Calculated properties

amorphous InGaZnO4 generated with a cooling rate of 3 K/ps, O atom (bonded to 3 In and 1 Zn; 3.43 Å from the defect) at an O vacancy (charge +2; the missing O was bonded to 1 In and 2 Ga; nearest metals Ga at 2.2 Å, In at 2.5 Å, Ga at 2.7 Å, Ga at 3.2 Å and In at 3.7 Å) by HSE06 on r²SCAN geometries (remark: such values missed their lab check; a learned potential made the glass; includes a lasting rearrangement of the glass; the sign means little, as η is near 1) -> quadrupole coupling C_Q of ¹⁷O 2.56 MHz
a-In-Zn-O (cation ratio In:Zn = 1:3), O atom (bonded to 2 In and 2 Zn; 3.73 Å from the defect) at an O vacancy holding two H (charge +2; as one H on metal and a hydroxyl; the missing O was bonded to 1 In and 3 Zn; nearest metals Zn at 1.9 Å, Zn at 1.9 Å, In at 2.4 Å, Zn at 2.5 Å and Zn at 3.0 Å) by HSE06 on r²SCAN geometries (remark: such values missed their lab check; a learned potential made the glass) -> quadrupole coupling C_Q of ¹⁷O 3.37 MHz
a-In-Ga-O (cation ratio In:Ga = 1:1), O atom (bonded to 3 Ga; 3.58 Å from the defect) at interstitial H (charge +1; as a hydroxyl; nearest metals In at 2.7 Å, In at 2.7 Å, Ga at 2.8 Å, In at 2.8 Å and In at 2.9 Å) by LAK on r²SCAN geometries (remark: such values missed their lab check; a learned potential made the glass; includes a lasting rearrangement of the glass) -> quadrupole coupling C_Q of ¹⁷O 5.62 MHz
amorphous 2:1:1 indium-gallium-zinc oxide, O atom (bonded to 4 In; 2.77 Å from the defect) at an O vacancy (charge +2; the missing O was bonded to 1 In and 2 Ga; nearest metals Ga at 2.3 Å, In at 2.5 Å, Ga at 2.6 Å, In at 3.1 Å and In at 3.6 Å) by r2SCAN meta-GGA (remark: such values missed their lab check; a learned potential made the glass) -> quadrupole coupling C_Q of ¹⁷O -1.85 MHz, field-gradient asymmetry η 0.88
amorphous 4:2:3 indium-gallium-zinc oxide, O atom (bonded to 2 In and 1 Ga at 1.84 to 2.09 Å), defect-free, quenched sample 1 by r2SCAN meta-GGA (remark: such values missed their lab check; a learned potential made the glass) -> quadrupole coupling C_Q of ¹⁷O 4.21 MHz, field-gradient asymmetry η 0.34
amorphous In-Ga-Zn oxide (In:Ga:Zn = 3:2:1), O atom (bonded to 3 Ga; 2.90 Å from the defect) at an O vacancy (charge +2; the missing O was bonded to 2 In and 1 Ga; nearest metals In at 2.0 Å, In at 2.4 Å, Ga at 2.6 Å, Ga at 3.0 Å and Ga at 3.4 Å) by LAK on r²SCAN geometries (remark: such values missed their lab check; a learned potential made the glass) -> quadrupole coupling C_Q of ¹⁷O 4.13 MHz
amorphous 1:3:2 indium-gallium-zinc oxide, O atom (bonded to 1 Ga and 3 Zn; 3.21 Å from the defect) at an O vacancy holding one H (charge +1; as H on metal; the missing O was bonded to 1 In, 1 Ga and 1 Zn; nearest metals Zn at 1.7 Å, Ga at 2.0 Å, In at 2.6 Å, Ga at 3.1 Å and Ga at 3.2 Å) by HSE06 on r²SCAN geometries (remark: such values missed their lab check; a learned potential made the glass) -> quadrupole coupling C_Q of ¹⁷O -2.93 MHz
a-In-Zn-O (cation ratio In:Zn = 1:1), O atom (bonded to 4 In at 2.15 to 2.27 Å), defect-free, quenched sample 2 by LAK on r²SCAN geometries (remark: such values missed their lab check; a learned potential made the glass) -> quadrupole coupling C_Q of ¹⁷O 2.86 MHz
a-In-Ga-O (cation ratio In:Ga = 1:2), O atom (bonded to 1 In and 3 Ga; 2.34 Å from the defect) at an O vacancy holding one H (charge +1; as H on metal; the missing O was bonded to 1 In and 3 Ga; nearest metals Ga at 2.1 Å, Ga at 2.1 Å, In at 2.2 Å, Ga at 2.4 Å and Ga at 3.2 Å) by HSE06 on r²SCAN geometries (remark: such values missed their lab check; a learned potential made the glass) -> quadrupole coupling C_Q of ¹⁷O 3.11 MHz
amorphous In-Ga oxide (In:Ga = 2:1), O atom (bonded to 3 In and 1 Ga; 2.99 Å from the defect) at an O vacancy (charge 0; the missing O was bonded to 4 In; nearest metals In at 1.9 Å, In at 2.1 Å, In at 2.2 Å, In at 2.6 Å and In at 3.6 Å) by HSE06 on r²SCAN geometries (remark: such values missed their lab check; a learned potential made the glass; it may ionize in a larger cell) -> quadrupole coupling C_Q of ¹⁷O 2.07 MHz
a-Ga-Zn-O (cation ratio Ga:Zn = 2:1), O atom (bonded to 2 Ga and 1 Zn at 1.83 to 1.93 Å), defect-free, quenched sample 1 by r²SCAN with semicore states (remark: such values missed their lab check; a learned potential made the glass) -> quadrupole coupling C_Q of ¹⁷O 4.81 MHz
amorphous 2:1:3 indium-gallium-zinc oxide, O atom (bonded to 1 In, 1 Ga and 2 Zn at 1.86 to 2.20 Å) (the lower in coupling of 2 such), defect-free, quenched sample 2 by LAK on r²SCAN geometries (remark: such values missed their lab check; a learned potential made the glass) -> quadrupole coupling C_Q of ¹⁷O -2.46 MHz
amorphous 1:2:1 indium-gallium-zinc oxide, O atom (bonded to 3 Ga at 1.87 to 1.96 Å), defect-free, quenched sample 1 by LAK on r²SCAN geometries (remark: such values missed their lab check; a learned potential made the glass) -> quadrupole coupling C_Q of ¹⁷O 4.07 MHz
amorphous 4:1:1 indium-gallium-zinc oxide, O atom (bonded to 3 In; 3.06 Å from the defect) at an O vacancy holding one H (charge -1; as H on metal; the missing O was bonded to 3 In and 1 Zn; nearest metals Zn at 1.6 Å, In at 2.1 Å, In at 2.2 Å, In at 3.6 Å and In at 3.7 Å) by r2SCAN meta-GGA (remark: such values missed their lab check; a learned potential made the glass; it may ionize in a larger cell; metals trap two of the electrons, and in HSE06 such forms are almost never as stable as charge +1; includes a lasting rearrangement of the glass) -> quadrupole coupling C_Q of ¹⁷O 5.04 MHz, field-gradient asymmetry η 0.41
amorphous In2O3, O atom (bonded to 4 In; 3.31 Å from the defect) at an O vacancy holding one H (charge +1; as H on metal; the missing O was bonded to 4 In; nearest metals In at 2.0 Å, In at 2.5 Å, In at 2.6 Å, In at 3.0 Å and In at 3.7 Å) by r2SCAN meta-GGA (remark: such values missed their lab check; a learned potential made the glass) -> quadrupole coupling C_Q of ¹⁷O -2.99 MHz, field-gradient asymmetry η 0.21
a-In-Zn-O (cation ratio In:Zn = 1:5), O atom (bonded to 2 In and 2 Zn at 1.93 to 2.20 Å), defect-free, quenched sample 2 by r2SCAN meta-GGA (remark: such values missed their lab check; a learned potential made the glass; the sign means little, as η is near 1) -> quadrupole coupling C_Q of ¹⁷O 2.68 MHz, field-gradient asymmetry η 0.96